Calculated properties

| Formula | Space group | Case | Functional | Remark | Result |
|---|---|---|---|---|---|
| Ir(CH2CH)(acac)* → Ir(CH2CH)* + acac* on Ir(100) | - | acac: acetylacetonate | rev-vdW-DF2 | this method puts whole depositions too far uphill | ΔE of reaction with adsorbates at infinite separation 0.05 eV |
| pristine Ag(111) | - | ordered monolayer of the phosphonic acid C7H9O3P (R-PO(OH)2 → RPO3H* + ½ H2, R = benzyl), areal density 3.97 nm⁻², 2-molecule supercell | optB88-vdW on rev-vdW-DF2 geometries | this kind of calculation missed its lab check; such changes were mostly too negative; noisy by about 0.05 eV | work function difference (coated minus uncoated) -0.46 eV |
| C | Fd-3m | Os on C's site, charge +1, spin 1/2, about D2d symmetry, nucleus: C with 4 C at 1.54 to 1.56 Å, 2.97 Å from the atom with the most spin, mean of 8 alike | r2SCAN on HSE06 geometries | another electronic state than HSE06's | spin-up minus spin-down electron count in the atom's Voronoi cell 0.000 electrons |
| the gas-phase reaction Ru(C6H6) + Si(OH)(NH2)3 → RuH(OSi(NH2)3)(C6H6) | - | second reactant: a molecular model of a silanol on nitride; surface modeled: silicon nitride | r2SCAN-D4//ωB97X-D3(BJ) (ωB97X-V for some structures) | not checked against measurements; the new group bends back onto the metal, which a surface may not allow | Δ_rH(298 K) -253.0 kJ/mol |
| subsurface interstitial F under the Si/Ti-terminated TiSi(210) surface | - | axes b < c < a, the most weakly bound atom of an adsorbed layer of 10.3 F atoms/nm² (10 per cell), with the others left on the surface, most stable site 2.15 to 4.3 Å deep | rev-vdW-DF2 | - | Δz of F from the topmost clean-surface atoms (positive outward) -4.18 Å; d_min(F–Si) 1.88 Å; d_min(F–Ti) 2.11 Å; shortest distance from this fluorine atom to another fluorine atom of the layer 5.49 Å; atoms-in-molecules (AIM) charge of fluorine -0.95 e |
| bare W(110) surface | - | band of the skeletal bend at C bonded to two C, N and two W (mixed with the skeletal bend at CH bonded to two C and two W; skeletal bend at CH bonded to two C and W; the highest in wavenumber of 3 such; one mode per cell) at the reacting site after the step aniline → NHPh* + H* (aniline dissociates at a bond to H), 1.1 nm² per periodic cell | DFT-PBEsol | not checked against measurements; the product may have lower forms | absolute IR intensity A per cell (E-field perpendicular to the surface) 0.2 km/mol |
| SiH2I adsorbed on Si-terminated tetragonal WSi2(112) precovered with 4.0 N(CH3)2 per nm² | - | 1.24 nm² cell | optB88-vdW//rev-vdW-DF2 | the same calculation in rev-vdW-DF2 missed its lab check on clean surfaces; an adsorbed state may be short-lived | change in adsorbate binding energy from the clean surface (positive = weakened, negative = strengthened) 0.48 eV |
| clean monoclinic HfO2(-111) | - | reaction Hf(NEtMe)4 → Hf(NEtMe)3* + NEtMe* (dissociative adsorption), in-plane supercell area 1.31 nm² | RPBE//r2SCAN+rVV10 | r2SCAN+rVV10 missed its lab check on barriers; a higher saddle may lie on the way; a lower path may exist; crowded by its periodic images; the saddle covers only a later part of the step; the saddle covers only part of the step | reverse barrier 0.35 eV |
| O vacancy with 2 added H atoms near the amorphous La2O3/amorphous SiO2 interface | - | 0.5 angstroms inside the La2O3 (amorphous) from interface 1 | HISS | one site in one model; a metastable level in HSE06; includes a wider rearrangement of the stack; the same calculation in HSE06 missed its lab check | (+2/+1) charge transition level above the VBM of amorphous La2O3 4.78 eV |
| cuprite (Cu2O) | - | V_O–H_i center, charge -1, C2v symmetry, local vibrational mode: the 2nd highest of 2 | DFT (r2SCAN) | - | change in harmonic wavenumber upon deuteration at the defect's H site -280.8 cm-1; harmonic isotopic frequency ratio ω_H/ω_D (D substituted for the H atom of the defect) 1.393 |
| wurtzite-phase CdS (P6_3mc) with an Cl concentration of 2.8×10²⁰ cm⁻³ (1.39% of the S sites) | - | regular array of uncharged dopant atoms, r2SCAN+rVV10-optimized cell of the undoped host, spin-orbit effects omitted | LAK on r2SCAN geometries | not checked against measurements | Fermi-surface band velocity as a fraction of the undoped band's, corrected for folding by the dopant superlattice 0.99; spectral weight retained by the unfolded band at E_F 98 %; projection of the band onto Cl atoms at the Fermi surface 0.8 %; pre-doping band weight on the replaced atom at E_F 0.7 % |
| single Cu atom adsorbed on monolayer 1T-ZrS2 | - | - | transition-state theory on HSE06//r2SCAN+rVV10 with r2SCAN+rVV10's prefactor | the same calculation in r2SCAN+rVV10 missed its lab check on barriers; the program warned about an electronic state; may depend on the cell and k-mesh | hop frequency per pathway in the easiest direction at 25 °C 160000 s⁻¹; hop frequency per pathway in the easiest direction at 100 °C 4.9e+06 s⁻¹; hop frequency per pathway in the easiest direction at 250 °C 2.3e+08 s⁻¹; hop frequency per pathway in the easiest direction at 400 °C 2e+09 s⁻¹ |
| beta-Ga2O3 | C2/m | Be on Ga's site next to Fe on Ga's site, charge -1, spin 5/2, on the Ga site with 4 O at a mean 1.84 Å and the Ga site with 6 O at a mean 2.00 Å, about C1 symmetry, nucleus: Ga with 6 O at 1.92 to 2.18 Å, 2.94 Å from the atom with the most spin | r2SCAN on HSE06 geometries | - | e²qQ/h for ⁶⁹Ga 10.4 MHz; spin-up minus spin-down electron count in the atom's Voronoi cell 0.003 electrons |
| HfZrO4 | P21 | point defect Na_Zr, chemically ordered alloy, growth conditions giving the lowest formation energy, Δμ(Na) = -2.29 eV, Δμ(Zr) = -9.04 eV with respect to elemental Na and Zr | r2SCAN with HSE06 band edges | not checked against measurements | E_f(q = +1, E_F = E_VBM) 3.79 eV |
| intermediate of Si-O bond cleavage by water with H3PO4 as assisting agent in the SiO2 cluster model Si(OSiH3)(OH)2-OH, aqueous phase | - | 3 further explicit waters, etchant at 1 mol/L, associative path; at this point: adduct | B3LYP-D4/C-PCM | - | Si–O distance to the leaving group 1.893 Å |
| amorphous In-Ga-Zn oxide (In:Ga:Zn = 10:1:1) | - | O atom (of a hydroxyl; neighbours Zn at 2.05 Å (which has 5 O), In at 2.26 Å (6 O), In at 2.27 Å (6 O); H at 0.968 Å; 0.97 Å from the defect) at interstitial H (charge +1; as a hydroxyl; nearest metals Zn at 2.5 Å, In at 2.7 Å, In at 2.8 Å, In at 2.8 Å and In at 3.4 Å), 1 eV broadening, energy scale calibrated to ZnO's measured peak | r2SCAN with a full core hole | not checked against measurements; a learned potential made the glass | O K-edge absorption cross section at the 1st of 2 peaks 1.27 Mb; O K-edge absorption cross section at the 2nd of 2 peaks 0.81 Mb |
| TaSi2 | P6222 | free-standing 0.87 nm thick (0001) film, 4 atomic layers, 300 K, current along [11-20] | PBEsol + non-self-consistent spin-orbit coupling on rescaled r2SCAN geometries | not checked against measurements | ballistic Landauer conductance per unit width at μ − E_F = -0.2 eV 6.17 G₀/nm; ballistic Landauer conductance per unit width at μ − E_F = -0.1 eV 6.12 G₀/nm; ballistic Landauer conductance per unit width at μ − E_F = +0.1 eV 6.36 G₀/nm; ballistic Landauer conductance per unit width at μ − E_F = +0.2 eV 6.39 G₀/nm |
| hexagonal La2O3 | - | Si_La–O_i center, charge 0, spin 1/2, about C1 symmetry, nucleus: O with 4 La at 2.31 to 2.54 Å, part of the defect, 5.75 Å from the atom with the most spin | PBEsol on HSE06 geometries | this charge is never the stable one | ¹⁷O Fermi contact term 0.00 MHz; axial component of the ¹⁷O hyperfine tensor, (A∥ − A_iso)/2 -0.08 MHz; ¹⁷O quadrupolar coupling constant C_Q -1.20 MHz; spin-up minus spin-down electron count in the atom's Voronoi cell 0.000 electrons |
| Ga3AlP4 | P-43m | point defect F_P, alloy with an ordered atomic arrangement | r2SCAN with HSE06 band edges | a further charge may be stable | highest thermodynamically stable charge state 2 e |
| a-In-Ga-O (cation ratio In:Ga = 1:1) | - | H atom (neighbours Ga at 1.61 Å (which has 3 O), In at 2.07 Å (5 O); nearest O at 2.57 and 2.65 Å) at an O vacancy holding one H (charge 0; as H on metal; the missing O was bonded to 1 In and 2 Ga; nearest metals Ga at 1.8 Å, In at 2.1 Å, Ga at 2.8 Å, In at 3.5 Å and Ga at 3.7 Å) | LAK on r2SCAN geometries | a learned potential made the glass; it may ionize in a larger cell; this form is never the stable one in HSE06 | s-orbital spin population in the atom's PAW sphere 0.006 electrons |
| amorphous oxide with a metal composition of In:Ga:Zn = 5:1:3 | - | Ga atom (bonded to 4 O; 3.26 Å from the defect) at an O vacancy holding one H (charge +1; as H on metal; the missing O was bonded to 2 In and 2 Zn; nearest metals Zn at 1.9 Å, Zn at 2.0 Å, In at 2.2 Å, In at 2.4 Å and Ga at 3.3 Å) | LAK on r2SCAN geometries | such values missed their lab check; a learned potential made the glass; the sign means little, as η is near 1 | NQCC C_Q for Ga-71 21.4 MHz |
| AlN | - | point defect Cr_Al, defect conc. 1E20/cm³, zero charge, 3 unpaired e⁻, directional avg. | PBEsol (partly with r2SCAN force constants) + T-matrix and Boltzmann transport | the same calculation in r2SCAN missed its lab check; leaves out scattering by the defect's spin or reorientation; from a small supercell, whose images affect the defect strongly; the force constants are rough; sensitive to a small gap between the defect's levels | LTC at room temperature with the defect modelled solely by its mass difference ΔM 221 W/m-K; LTC at room temperature with the defect modelled solely by changes in interatomic force constants 140 W/m-K |
| amorphous oxide with a metal composition of In:Ga:Zn = 1:3:6 | - | O atom (neighbours Ga at 1.90 Å (which has 4 O), Zn at 2.02 Å (4 O), In at 2.10 Å (5 O), Zn at 2.41 Å (5 O); 2.47 Å from the defect) at an O vacancy (charge 0; the missing O was bonded to 1 In, 1 Ga and 2 Zn; nearest metals Zn at 1.6 Å, Zn at 1.7 Å, In at 2.2 Å, Ga at 2.4 Å and Zn at 2.8 Å), broadened by 1 eV, energy scale aligned to the experimental peak of ZnO | LAK with a full core hole on r2SCAN geometries | not checked against measurements; a learned potential made the glass | O K-edge absorption cross section at the 1st of 2 peaks 0.87 Mb; O K-edge absorption cross section at the 2nd of 2 peaks 0.70 Mb |
| zircon-type HfSiO4 | - | P_Si–P_Si center, charge +1, spin 1/2, about C1 symmetry, nucleus: Si with 4 O at 1.62 to 1.63 Å, 5.51 Å from the atom with the most spin | r2SCAN on HSE06 geometries | this charge is never the stable one | spin-up minus spin-down electron count in the atom's Voronoi cell 0.001 electrons |
| wurtzite AlN with 8.33% Mg and 8.33% Zr on the cation sublattice | - | (0001) film with ε_xx = ε_yy = -2% in the film plane, one Al40Mg4Zr4N48 SQS supercell, all dipoles reversed together via the layered hexagonal structure | DFT-PBEsol | the same calculation in r2SCAN+rVV10 missed its lab check; real films switch at far lower fields | intrinsic switching field from the maximum slope of the energy path, forward 35.3 MV/cm; intrinsic E_c from the steepest slope of the path (backward) 34.8 MV/cm |
| Ag on Ni's site in amorphous Ni60Nb40 | - | mean over sites | DFT (r2SCAN) | not checked against measurements; a learned potential made the glass; only 2 sites gave a value | substitutional formation energy referenced to bulk Ag and bulk Ni 1.63 eV |
| surface reaction between Al(CH3)3F* and MoF5* giving Al(CH3)2F* and Mo(CH3)F5* on molybdenum (111) | - | - | rev-vdW-DF2 | this method puts whole depositions too far uphill | ΔE of reaction with adsorbates at infinite separation -0.69 eV |
| the gas-phase dissociation Pt(CO)2(CNMe) → Pt(CO)(CNMe) + CO | - | CNMe: methyl isocyanide | CCSD(T)//ωB97X-D3(BJ) | not checked against measurements | BDE(0 K) 0.67 eV |
| porous organosilicate glass (SiCOH) with two methyl groups to three Si (modelled as Si27C18O45H54) | - | reaction Si-O + CH3OH → Si-OCH3 + H-O of one molecule with one Si-O bond, lowest found in a search over such bonds | PBE0-D3(BJ) on r2SCAN+rVV10 geometries | barely checked against measurements; the glass is a bond-switching model; probably about 0.2 eV too low, to judge by coupled cluster on molecules | E(TS) − E(free molecule) − E(empty glass) 0.84 eV |
| (110) face of zinc-blende ZnS covered with one H2S per outermost zinc atom, with one in three molecules dissociated into SH and H | - | band of the scissor of SH2 bonded to Zn (3 modes per cell) at the reacting site after the step S-H* + MoO2Cl2 → S-MoO2Cl* + HCl, 1.2 nm² per periodic cell | r2SCAN+rVV10 | the product may have lower forms | ν̃_harm of the band's lowest-wavenumber component 1154 cm-1; ν̃_harm of the band's highest-wavenumber component 1170 cm-1 |
| amorphous InGaZnO4 with 6.9 × 10¹⁴ OH groups/cm² | - | reaction O-InEt2* + H2O → O-InEt(OH)* + C2H6 (co-reactant's ligand exchange; following O-H* + InEt3 → O-InEt2* + C2H6; the grafted In is bonded to two O of the surface), A_cell = 1.16 nm² | HSE06-D3(BJ)//r2SCAN+rVV10 | one patch of a glass that a learned potential made | computed thin-slab band gap with surface states for the starting surface 2.79 eV; E_HOMO − E_vac of the slab before the reaction step -6.29 eV; energy of the slab's lowest unoccupied state relative to the vacuum level before reaction -3.50 eV |
| a-In-Zn-O (cation ratio In:Zn = 1:2) | - | Zn atom (bonded to 4 O; to 5 O without the defect; 3.61 Å from the defect) at an O vacancy holding one H (charge +1; as H on metal; the missing O was bonded to 3 In and 2 Zn; nearest metals Zn at 1.9 Å, In at 2.1 Å, In at 2.5 Å, In at 2.7 Å and Zn at 2.7 Å) | LAK on r2SCAN geometries | such values missed their lab check; a learned potential made the glass | ⁶⁷Zn NMR quadrupolar coupling parameter C_Q -22.0 MHz |